Relaxed structures from a DFT study of Al(CH3)3 adsorbed on Mo(110) precovered with 2.3 acac per nm²

They can include metastable forms and reference structures, such as a clean host or a free molecule. Learned potentials proposed many of the starting structures, and made any amorphous part.

A slab (AlC23H37Mo100O8), relaxed in rev-vdW-DF2 with the first 50 atoms held:
169
Lattice="13.6343 0 0 -4.5448 12.8545 0 0 0 30" pbc="T T F"
Mo 0 0 6
Mo 2.727 0 6
Mo 5.454 0 6
Mo 8.181 0 6
Mo 10.907 0 6
Mo -0.909 2.571 6
Mo 1.818 2.571 6
Mo 4.545 2.571 6
Mo 7.272 2.571 6
Mo 9.998 2.571 6
Mo -1.818 5.142 6
Mo 0.909 5.142 6
Mo 3.636 5.142 6
Mo 6.363 5.142 6
Mo 9.089 5.142 6
Mo -2.727 7.713 6
Mo 0 7.713 6
Mo 2.727 7.713 6
Mo 5.454 7.713 6
Mo 8.181 7.713 6
Mo -3.636 10.284 6
Mo -0.909 10.284 6
Mo 1.818 10.284 6
Mo 4.545 10.284 6
Mo 7.272 10.284 6
Mo 0.909 1.286 8.226
Mo 3.636 1.286 8.226
Mo 6.363 1.286 8.226
Mo 9.089 1.286 8.226
Mo 11.816 1.286 8.226
Mo 0 3.856 8.226
Mo 2.727 3.856 8.226
Mo 5.454 3.856 8.226
Mo 8.181 3.856 8.226
Mo 10.907 3.856 8.226
Mo -0.909 6.427 8.226
Mo 1.818 6.427 8.226
Mo 4.545 6.427 8.226
Mo 7.272 6.427 8.226
Mo 9.999 6.427 8.226
Mo -1.818 8.998 8.226
Mo 0.909 8.998 8.226
Mo 3.636 8.998 8.226
Mo 6.363 8.998 8.226
Mo 9.089 8.998 8.226
Mo -2.727 11.569 8.226
Mo 0 11.569 8.226
Mo 2.727 11.569 8.226
Mo 5.454 11.569 8.226
Mo 8.181 11.569 8.226
Mo 0.025 0 10.447
Mo 5.481 0.029 10.424
Mo 8.193 0.011 10.407
Mo 9.09 5.139 10.444
Mo -1.806 5.155 10.411
Mo 0.919 5.153 10.443
Mo 6.37 5.154 10.406
Mo -0.011 7.716 10.436
Mo 5.456 7.684 10.409
Mo 10.894 7.712 10.423
Mo -3.605 10.314 10.429
Mo 2.765 0.004 10.46
Mo 10.02 2.549 10.493
Mo 1.8 2.556 10.47
Mo 4.515 2.584 10.5
Mo 7.282 2.577 10.455
Mo 12.717 2.561 10.498
Mo 3.626 5.119 10.506
Mo 2.729 7.707 10.478
Mo 8.154 7.725 10.479
Mo -0.903 10.289 10.485
Mo 1.8 10.298 10.47
Mo 4.538 10.282 10.462
Mo 7.268 10.269 10.478
Mo 6.356 12.835 10.456
Mo 6.424 1.287 12.538
Mo -0.916 6.442 12.544
Mo 0.904 1.179 12.608
Mo 8.135 3.914 12.578
Mo 1.721 6.387 12.64
Mo 10.033 6.396 12.571
Mo 3.645 8.938 12.565
Mo -1.833 8.975 12.618
Mo 9.135 8.979 12.597
Mo 5.388 11.544 12.597
Mo -2.74 11.573 12.648
Mo 2.736 11.571 12.64
Mo 11.829 1.167 12.689
Mo 9.103 1.305 12.657
Mo 3.691 1.369 12.666
Mo -0.058 3.843 12.668
Mo 2.618 3.828 12.706
Mo 5.577 3.893 12.681
Mo 10.869 3.966 12.687
Mo 4.537 6.38 12.662
Mo 7.317 6.454 12.655
Mo 6.194 8.929 12.705
Mo 0.865 8.952 12.667
Mo 8.173 11.488 12.653
Mo 0.049 11.675 12.704
O 2.395 9.915 14.05
O -0.363 1.529 14.246
O 10.517 1.757 14.235
O 6.043 10.428 14.25
O 3.58 2.81 14.301
O 2.449 5.323 14.287
O 7.155 7.879 14.283
O -2.213 10.336 14.312
C 0.157 10.362 14.479
C 8.367 8.521 14.633
C 1.511 10.94 14.561
C -1.088 11.112 14.641
C -0.273 2.873 14.689
C 10.717 3.08 14.697
C 4.77 3.456 14.701
C 3.693 5.87 14.678
H 0.089 9.246 14.705
C 8.388 9.977 14.706
C 7.295 10.946 14.667
C 12.084 3.578 14.77
C 4.784 4.909 14.784
H 9.272 10.343 15.238
H -1.486 4.509 15.344
H 5.645 5.29 15.343
H 9.322 6.706 15.311
H 5.767 1.657 15.366
H 8.696 3.315 15.407
H 2.815 7.656 15.516
H 1.646 2.568 15.634
H 3.111 11.914 15.647
H -2.315 12.567 15.64
H 6.405 12.658 15.638
C 5.535 2.67 15.737
C 9.164 7.745 15.654
C 9.729 3.47 15.765
C 3.57 6.901 15.778
H 10.145 8.21 15.819
C 2.08 11.566 15.814
C 7.173 11.897 15.834
C -1.368 12.03 15.808
C 0.677 3.039 15.85
H 4.531 7.415 15.93
H -0.58 12.782 15.934
H 6.483 3.165 15.988
H 0.862 4.106 16.042
H 9.844 4.527 16.042
H 8.125 12.42 16.007
H 1.476 12.427 16.126
H 8.617 7.707 16.616
H 2.086 10.826 16.636
H 4.933 2.574 16.661
H 9.882 2.845 16.665
H 3.273 6.418 16.728
H -1.454 11.446 16.744
H 0.246 2.582 16.761
H 6.903 11.34 16.751
H 11.324 1.112 18.203
H 7.927 1.995 18.285
H 11.902 2.755 18.54
C 11.473 1.851 19.006
H 8.089 0.545 19.268
C 8.101 1.647 19.318
H 12.254 1.461 19.681
H 7.239 1.962 19.924
Al 9.83 2.302 19.988
H 9.265 4.325 21.469
C 9.907 3.436 21.588
H 10.919 3.789 21.831
H 9.521 2.903 22.472

A slab (AlC23H37Mo100O8), relaxed in rev-vdW-DF2 with the first 50 atoms held:
169
Lattice="13.6343 0 0 -4.5448 12.8545 0 0 0 30" pbc="T T F"
Mo 0 0 6
Mo 2.727 0 6
Mo 5.454 0 6
Mo 8.181 0 6
Mo 10.907 0 6
Mo -0.909 2.571 6
Mo 1.818 2.571 6
Mo 4.545 2.571 6
Mo 7.272 2.571 6
Mo 9.998 2.571 6
Mo -1.818 5.142 6
Mo 0.909 5.142 6
Mo 3.636 5.142 6
Mo 6.363 5.142 6
Mo 9.089 5.142 6
Mo -2.727 7.713 6
Mo 0 7.713 6
Mo 2.727 7.713 6
Mo 5.454 7.713 6
Mo 8.181 7.713 6
Mo -3.636 10.284 6
Mo -0.909 10.284 6
Mo 1.818 10.284 6
Mo 4.545 10.284 6
Mo 7.272 10.284 6
Mo 0.909 1.286 8.226
Mo 3.636 1.286 8.226
Mo 6.363 1.286 8.226
Mo 9.089 1.286 8.226
Mo 11.816 1.286 8.226
Mo 0 3.856 8.226
Mo 2.727 3.856 8.226
Mo 5.454 3.856 8.226
Mo 8.181 3.856 8.226
Mo 10.907 3.856 8.226
Mo -0.909 6.427 8.226
Mo 1.818 6.427 8.226
Mo 4.545 6.427 8.226
Mo 7.272 6.427 8.226
Mo 9.999 6.427 8.226
Mo -1.818 8.998 8.226
Mo 0.909 8.998 8.226
Mo 3.636 8.998 8.226
Mo 6.363 8.998 8.226
Mo 9.089 8.998 8.226
Mo -2.727 11.569 8.226
Mo 0 11.569 8.226
Mo 2.727 11.569 8.226
Mo 5.454 11.569 8.226
Mo 8.181 11.569 8.226
Mo 5.48 0.028 10.426
Mo 8.193 0.011 10.412
Mo -1.812 5.15 10.419
Mo 9.09 5.14 10.445
Mo 0.92 5.154 10.442
Mo 6.37 5.157 10.403
Mo -0.014 7.711 10.437
Mo 5.456 7.688 10.409
Mo 10.895 7.711 10.425
Mo -3.603 10.313 10.428
Mo -4.516 12.851 10.443
Mo 2.766 0.003 10.46
Mo 10.014 2.547 10.486
Mo 1.803 2.555 10.466
Mo 4.515 2.585 10.499
Mo 7.28 2.577 10.454
Mo 12.713 2.557 10.495
Mo 3.627 5.12 10.506
Mo 2.729 7.71 10.479
Mo 8.156 7.727 10.48
Mo -0.901 10.287 10.487
Mo 1.8 10.298 10.469
Mo 4.539 10.287 10.463
Mo 7.268 10.271 10.479
Mo 6.358 12.837 10.46
Mo 6.422 1.287 12.54
Mo -0.918 6.441 12.549
Mo 0.905 1.178 12.613
Mo -0.042 3.843 12.648
Mo 8.117 3.922 12.569
Mo 1.724 6.393 12.639
Mo 10.032 6.389 12.578
Mo 3.647 8.945 12.563
Mo -1.831 8.975 12.622
Mo 9.137 8.981 12.597
Mo 5.393 11.547 12.612
Mo 8.171 11.488 12.644
Mo -2.735 11.572 12.648
Mo 2.735 11.575 12.642
Mo 11.867 1.199 12.67
Mo 9.096 1.302 12.659
Mo 3.689 1.371 12.668
Mo 2.62 3.831 12.705
Mo 5.573 3.892 12.682
Mo 10.868 3.957 12.708
Mo 4.542 6.381 12.665
Mo 7.309 6.463 12.659
Mo 0.862 8.947 12.671
Mo 6.195 8.937 12.705
Mo 0.046 11.674 12.708
O 2.378 9.902 14.045
O 10.54 1.924 14.142
O -0.349 1.525 14.273
O 3.576 2.811 14.302
O 2.456 5.332 14.285
O 7.145 7.889 14.29
O -2.222 10.335 14.316
O 6.002 10.417 14.275
C 0.148 10.359 14.484
C 8.354 8.539 14.631
C 1.504 10.937 14.558
C -1.096 11.112 14.644
C -0.218 2.872 14.685
C 10.787 3.181 14.738
C 4.769 3.453 14.699
C 3.701 5.873 14.683
H 0.08 9.246 14.717
C 8.365 9.999 14.691
C 7.257 10.954 14.654
C 12.17 3.632 14.761
C 4.787 4.907 14.786
H 9.243 10.374 15.228
H -1.36 4.561 15.332
H 5.651 5.284 15.343
H 9.31 6.736 15.335
H 5.741 1.645 15.363
H 8.786 3.408 15.485
H 2.838 7.67 15.515
H 1.689 2.522 15.642
H 3.111 11.905 15.639
H -2.313 12.582 15.634
H 6.365 12.674 15.607
C 5.533 2.663 15.733
C 9.154 7.779 15.663
C 0.737 3.032 15.844
C 9.826 3.532 15.835
C 3.579 6.903 15.783
H 10.136 8.246 15.82
C 2.082 11.554 15.812
C 7.148 11.927 15.804
C -1.378 12.027 15.813
H 4.546 7.402 15.948
H 8.096 12.466 15.945
H 6.492 3.143 15.967
H 0.958 4.096 16.014
H -0.579 12.764 15.956
H 9.962 4.576 16.147
H 1.48 12.412 16.134
H 8.609 7.757 16.626
H 2.096 10.807 16.627
H 4.939 2.583 16.664
H 9.983 2.878 16.713
H 3.263 6.422 16.729
H -1.491 11.437 16.742
H 6.901 11.388 16.737
H 0.287 2.61 16.763
H 0.25 10.401 18.318
H 0.603 8.965 19.298
H -1.023 9.692 19.306
C 0.056 9.92 19.293
H 3.444 0.196 20.179
Al 0.558 11.135 20.757
C -0.508 12.757 21.059
H 4.658 0.764 21.353
H 3.018 11.283 21.428
H 2.391 9.71 21.933
C 2.138 10.779 21.867
H -1.224 12.6 21.884
H 2.039 11.172 22.891
